First-principles data

amorphous multicomponent oxide with In, Ga and Zn cations in a mole ratio of 1:1:4, Ga atom (bonded to 4 O; 3.49 Å from the defect) at an O vacancy holding one H (charge -1; as H on metal; the missing O was bonded to 1 In and 3 Zn; nearest metals Zn at 1.6 Å, Zn at 1.8 Å, In at 2.0 Å, Zn at 2.1 Å and Zn at 3.5 Å) by r²SCAN (remark: such values missed their lab check; a learned potential made the glass; it may ionize in a larger cell; metals trap two of the electrons, and in HSE06 such forms are almost never as stable as charge +1) -> ⁷¹Ga C_Q 15.8 MHz, EFG asymmetry parameter η 0.55